HISS + transition-state theory with r2SCAN prefactors run on oxygen vacancy in amorphous gallium–zinc oxide (Ga:Zn atomic ratio 5:1), sample #8, 174 atoms (remark: a learned potential made the glass; not checked against measurements) finished: log₁₀(D / cm² s⁻¹) at 100 °C for EF = E_CBM, including trapping at q = 0 = -42.1, log₁₀(D / cm² s⁻¹) at 200 °C for EF = E_CBM, including trapping at q = 0 = -33.5, log₁₀(D / cm² s⁻¹) at 300 °C for EF = E_CBM, including trapping at q = 0 = -27.8, log₁₀(D / cm² s⁻¹) at 400 °C for EF = E_CBM, including trapping at q = 0 = -23.9
r2SCAN + transition-state theory run on interstitial H in amorphous InGaZnO4 of low density (5.53 g/cm³), 168-atom sample no. 6 (remark: a learned potential made the glass; the activation energy is too high, to judge by measurements) finished: log₁₀(D / cm² s⁻¹) in charge state +1 at 100 °C = -19.8, log₁₀(D / cm² s⁻¹) in charge state +1 at 200 °C = -16.3, log₁₀(D / cm² s⁻¹) in charge state +1 at 300 °C = -14.0, log₁₀(D / cm² s⁻¹) in charge state +1 at 400 °C = -12.4
HISS + transition-state theory with r2SCAN prefactors run on O-site vacancy in amorphous quaternary In–Ga–Zn–O, In:Ga:Zn = 1:3:6, sample #1, 154 atoms (remark: a learned potential made the glass; not checked against measurements) finished: log₁₀(D / cm² s⁻¹) at 100 °C for EF = E_CBM, including trapping at q = 0 = -36.5, log₁₀(D / cm² s⁻¹) at 200 °C for EF = E_CBM, including trapping at q = 0 = -28.9, log₁₀(D / cm² s⁻¹) at 300 °C for EF = E_CBM, including trapping at q = 0 = -23.9, log₁₀(D / cm² s⁻¹) at 400 °C for EF = E_CBM, including trapping at q = 0 = -20.4
r2SCAN + transition-state theory run on O-site vacancy in amorphous quaternary In–Ga–Zn–O, In:Ga:Zn = 2:3:1, sample #2, 174 atoms (remark: a learned potential made the glass; not checked against measurements; corrected for the glass's own relaxation) finished: log₁₀(D / cm² s⁻¹) in charge state +2 at 100 °C = -25.7, log₁₀(D / cm² s⁻¹) in charge state +2 at 200 °C = -20.6, log₁₀(D / cm² s⁻¹) in charge state +2 at 300 °C = -17.3, log₁₀(D / cm² s⁻¹) in charge state +2 at 400 °C = -15.0
DD-PBE0 + transition-state theory with r2SCAN prefactors run on interstitial H in amorphous In2O3, 180-atom sample no. 3 (remark: a learned potential made the glass; the activation energy is too high, to judge by measurements) finished: log₁₀(D / cm² s⁻¹) in charge state +1 at 100 °C = -18.6, log₁₀(D / cm² s⁻¹) in charge state +1 at 200 °C = -15.0, log₁₀(D / cm² s⁻¹) in charge state +1 at 300 °C = -12.7, log₁₀(D / cm² s⁻¹) in charge state +1 at 400 °C = -11.0
HSE06 (relaxed in HSE06) + transition-state theory with r2SCAN prefactors run on interstitial H in amorphous Ga2O3, 180-atom sample no. 5 (remark: a learned potential made the glass; the activation energy is too high, to judge by measurements) finished: log₁₀(D / cm² s⁻¹) at 100 °C for EF = E_CBM, including trapping at q = -1 = -25.4, log₁₀(D / cm² s⁻¹) at 200 °C for EF = E_CBM, including trapping at q = -1 = -20.1, log₁₀(D / cm² s⁻¹) at 300 °C for EF = E_CBM, including trapping at q = -1 = -16.7, log₁₀(D / cm² s⁻¹) at 400 °C for EF = E_CBM, including trapping at q = -1 = -14.3
DD-PBE0 + transition-state theory with r2SCAN prefactors run on H interstitial in amorphous In-Ga-O (In:Ga = 1:5), sample #2, 180 atoms (remark: a learned potential made the glass; the activation energy is too high, to judge by measurements) finished: log₁₀(D / cm² s⁻¹) in charge state +1 at 100 °C = -19.0, log₁₀(D / cm² s⁻¹) in charge state +1 at 200 °C = -15.5, log₁₀(D / cm² s⁻¹) in charge state +1 at 300 °C = -13.3, log₁₀(D / cm² s⁻¹) in charge state +1 at 400 °C = -11.7
r2SCAN + transition-state theory run on oxygen vacancy in amorphous indium–gallium oxide (In:Ga atomic ratio 1:1), sample #4, 180 atoms (remark: a learned potential made the glass; not checked against measurements; corrected for the glass's own relaxation) finished: log₁₀(D / cm² s⁻¹) at 100 °C for EF = E_CBM, including trapping at q = 0 = -21.8, log₁₀(D / cm² s⁻¹) at 200 °C for EF = E_CBM, including trapping at q = 0 = -17.5, log₁₀(D / cm² s⁻¹) at 300 °C for EF = E_CBM, including trapping at q = 0 = -14.6, log₁₀(D / cm² s⁻¹) at 400 °C for EF = E_CBM, including trapping at q = 0 = -12.7
DD-PBE0 + transition-state theory with r2SCAN prefactors run on H_i in a-In-Ga-Zn-O (In:Ga:Zn = 1:4:1), sample #8, 174 atoms (remark: a learned potential made the glass; the activation energy is too high, to judge by measurements) finished: log₁₀(D / cm² s⁻¹) at 100 °C for EF = E_CBM, including trapping at q = -1 = -25.5, log₁₀(D / cm² s⁻¹) at 200 °C for EF = E_CBM, including trapping at q = -1 = -20.1, log₁₀(D / cm² s⁻¹) at 300 °C for EF = E_CBM, including trapping at q = -1 = -16.6, log₁₀(D / cm² s⁻¹) at 400 °C for EF = E_CBM, including trapping at q = -1 = -14.2
HSE06 + transition-state theory with r2SCAN prefactors run on oxygen vacancy in amorphous indium–zinc oxide (In:Zn atomic ratio 1:5), sample #5, 150 atoms (remark: a learned potential made the glass; not checked against measurements; the highest saddle's energy is only estimated) finished: log₁₀(D / cm² s⁻¹) in charge state +2 at 100 °C = -18.7, log₁₀(D / cm² s⁻¹) in charge state +2 at 200 °C = -14.8, log₁₀(D / cm² s⁻¹) in charge state +2 at 300 °C = -12.3, log₁₀(D / cm² s⁻¹) in charge state +2 at 400 °C = -10.6
HSE06 (relaxed in HSE06) + transition-state theory with r2SCAN prefactors run on interstitial H in amorphous In-Ga oxide (In:Ga = 3:1), 180-atom sample no. 6 (remark: a learned potential made the glass; the activation energy is too high, to judge by measurements) finished: log₁₀(D / cm² s⁻¹) in charge state +1 at 100 °C = -15.0, log₁₀(D / cm² s⁻¹) in charge state +1 at 200 °C = -12.4, log₁₀(D / cm² s⁻¹) in charge state +1 at 300 °C = -10.7, log₁₀(D / cm² s⁻¹) in charge state +1 at 400 °C = -9.5
DD-PBE0 + transition-state theory with r2SCAN prefactors run on interstitial H in amorphous In-Zn oxide (In:Zn = 1:3), 153-atom sample no. 2 (remark: a learned potential made the glass; the activation energy is too high, to judge by measurements) finished: log₁₀(D / cm² s⁻¹) in charge state +1 at 100 °C = -21.0, log₁₀(D / cm² s⁻¹) in charge state +1 at 200 °C = -16.6, log₁₀(D / cm² s⁻¹) in charge state +1 at 300 °C = -13.8, log₁₀(D / cm² s⁻¹) in charge state +1 at 400 °C = -11.8
HSE06 (relaxed in HSE06) + transition-state theory with r2SCAN prefactors run on H_i in a-In-Ga-Zn-O (In:Ga:Zn = 3:1:2), sample #2, 168 atoms (remark: a learned potential made the glass; the activation energy is too high, to judge by measurements; the highest saddle's energy is only estimated) finished: log₁₀(D / cm² s⁻¹) in charge state +1 at 100 °C = -21.9, log₁₀(D / cm² s⁻¹) in charge state +1 at 200 °C = -17.5, log₁₀(D / cm² s⁻¹) in charge state +1 at 300 °C = -14.6, log₁₀(D / cm² s⁻¹) in charge state +1 at 400 °C = -12.6
DD-PBE0 + transition-state theory with r2SCAN prefactors run on O-site vacancy in amorphous quaternary In–Ga–Zn–O, In:Ga:Zn = 2:1:1, sample #8, 171 atoms (remark: a learned potential made the glass; not checked against measurements) finished: log₁₀(D / cm² s⁻¹) in charge state +2 at 100 °C = -23.4, log₁₀(D / cm² s⁻¹) in charge state +2 at 200 °C = -18.9, log₁₀(D / cm² s⁻¹) in charge state +2 at 300 °C = -16.0, log₁₀(D / cm² s⁻¹) in charge state +2 at 400 °C = -14.0
HSE06 (relaxed in HSE06) + transition-state theory with r2SCAN prefactors run on O-site vacancy in amorphous quaternary In–Ga–Zn–O, In:Ga:Zn = 1:1:2, sample #3, 162 atoms (remark: a learned potential made the glass; not checked against measurements) finished: log₁₀(D / cm² s⁻¹) at 100 °C for EF = E_CBM, including trapping at q = 0 = -20.5, log₁₀(D / cm² s⁻¹) at 200 °C for EF = E_CBM, including trapping at q = 0 = -16.1, log₁₀(D / cm² s⁻¹) at 300 °C for EF = E_CBM, including trapping at q = 0 = -13.3, log₁₀(D / cm² s⁻¹) at 400 °C for EF = E_CBM, including trapping at q = 0 = -11.4
HSE06 (relaxed in HSE06) + transition-state theory with r2SCAN prefactors run on oxygen vacancy in amorphous indium–gallium oxide (In:Ga atomic ratio 2:1), sample #1, 180 atoms (remark: a learned potential made the glass; not checked against measurements) finished: log₁₀(D / cm² s⁻¹) in charge state +2 at 100 °C = -17.3, log₁₀(D / cm² s⁻¹) in charge state +2 at 200 °C = -13.8, log₁₀(D / cm² s⁻¹) in charge state +2 at 300 °C = -11.5, log₁₀(D / cm² s⁻¹) in charge state +2 at 400 °C = -9.8
r2SCAN + transition-state theory run on H interstitial in amorphous Ga-Zn-O (Ga:Zn = 1:5), sample #1, 150 atoms (remark: a learned potential made the glass; the activation energy is too high, to judge by measurements) finished: log₁₀(D / cm² s⁻¹) at 100 °C for EF = E_CBM, including trapping at q = -1 = -18.4, log₁₀(D / cm² s⁻¹) at 200 °C for EF = E_CBM, including trapping at q = -1 = -14.7, log₁₀(D / cm² s⁻¹) at 300 °C for EF = E_CBM, including trapping at q = -1 = -12.2, log₁₀(D / cm² s⁻¹) at 400 °C for EF = E_CBM, including trapping at q = -1 = -10.6
DD-PBE0 + transition-state theory with r2SCAN prefactors run on an O vacancy in amorphous In-Ga-Zn oxide (In:Ga:Zn = 5:1:3), 168-atom sample no. 3 (remark: a learned potential made the glass; not checked against measurements) finished: log₁₀(D / cm² s⁻¹) in charge state +2 at 100 °C = -22.2, log₁₀(D / cm² s⁻¹) in charge state +2 at 200 °C = -17.5, log₁₀(D / cm² s⁻¹) in charge state +2 at 300 °C = -14.5, log₁₀(D / cm² s⁻¹) in charge state +2 at 400 °C = -12.4
HSE06 + transition-state theory with r2SCAN prefactors run on H interstitial in amorphous In-Zn-O (In:Zn = 5:1), sample #1, 174 atoms (remark: a learned potential made the glass; the activation energy is too high, to judge by measurements) finished: log₁₀(D / cm² s⁻¹) in charge state +1 at 100 °C = -17.1, log₁₀(D / cm² s⁻¹) in charge state +1 at 200 °C = -14.0, log₁₀(D / cm² s⁻¹) in charge state +1 at 300 °C = -12.0, log₁₀(D / cm² s⁻¹) in charge state +1 at 400 °C = -10.5
HSE06 + transition-state theory with r2SCAN prefactors run on H_i in a-In-Ga-Zn-O (In:Ga:Zn = 1:1:4), sample #6, 156 atoms (remark: a learned potential made the glass; the activation energy is too high, to judge by measurements) finished: log₁₀(D / cm² s⁻¹) in charge state +1 at 100 °C = -17.1, log₁₀(D / cm² s⁻¹) in charge state +1 at 200 °C = -13.7, log₁₀(D / cm² s⁻¹) in charge state +1 at 300 °C = -11.4, log₁₀(D / cm² s⁻¹) in charge state +1 at 400 °C = -9.9
DD-PBE0 + transition-state theory with r2SCAN prefactors run on oxygen vacancy in amorphous indium–gallium oxide (In:Ga atomic ratio 1:2), sample #8, 180 atoms (remark: a learned potential made the glass; not checked against measurements; corrected for the glass's own relaxation; a lower path may be missing) finished: log₁₀(D / cm² s⁻¹) in charge state +2 at 100 °C = -28.4, log₁₀(D / cm² s⁻¹) in charge state +2 at 200 °C = -22.5, log₁₀(D / cm² s⁻¹) in charge state +2 at 300 °C = -18.6, log₁₀(D / cm² s⁻¹) in charge state +2 at 400 °C = -15.9
DD-PBE0 + transition-state theory with r2SCAN prefactors run on oxygen vacancy in amorphous indium–zinc oxide (In:Zn atomic ratio 2:1), sample #4, 168 atoms (remark: a learned potential made the glass; not checked against measurements) finished: log₁₀(D / cm² s⁻¹) in charge state +2 at 100 °C = -16.7, log₁₀(D / cm² s⁻¹) in charge state +2 at 200 °C = -13.3, log₁₀(D / cm² s⁻¹) in charge state +2 at 300 °C = -11.2, log₁₀(D / cm² s⁻¹) in charge state +2 at 400 °C = -9.7
HSE06 + transition-state theory with r2SCAN prefactors run on an O vacancy in amorphous In-Ga-Zn oxide (In:Ga:Zn = 10:1:1), mean over samples (remark: a learned potential made the glass; not checked against measurements) finished: log₁₀(D / cm² s⁻¹) at 100 °C for EF = E_CBM, including trapping at q = 0 = -18.9, log₁₀(D / cm² s⁻¹) at 200 °C for EF = E_CBM, including trapping at q = 0 = -15.2, log₁₀(D / cm² s⁻¹) at 300 °C for EF = E_CBM, including trapping at q = 0 = -12.9, log₁₀(D / cm² s⁻¹) at 400 °C for EF = E_CBM, including trapping at q = 0 = -11.3
DD-PBE0 + transition-state theory with r2SCAN prefactors run on interstitial H in amorphous In-Ga-Zn oxide (In:Ga:Zn = 1:3:2), 168-atom sample no. 1 (remark: a learned potential made the glass; the activation energy is too high, to judge by measurements) finished: log₁₀(D / cm² s⁻¹) at 100 °C for EF = E_CBM, including trapping at q = -1 = -22.3, log₁₀(D / cm² s⁻¹) at 200 °C for EF = E_CBM, including trapping at q = -1 = -17.9, log₁₀(D / cm² s⁻¹) at 300 °C for EF = E_CBM, including trapping at q = -1 = -14.9, log₁₀(D / cm² s⁻¹) at 400 °C for EF = E_CBM, including trapping at q = -1 = -12.9